Calculated properties

Formula, Case, Functional, Remark, "ε(0/-1) − E_VBM, 4H-SiC [eV]"
"C dangling bond (backed by three Si, a C adatom over a second-layer C) near the interface of nitrided SiO2 on the polar faces of 4H-SiC", "0.4 Å into the amorphous SiO2 from interface 1, the Si face, (0001), of 4H-SiC against nitrided SiO2", HISS, one site in one model; one charge is only metastable; the same calculation in HSE06 missed its lab check, 3.75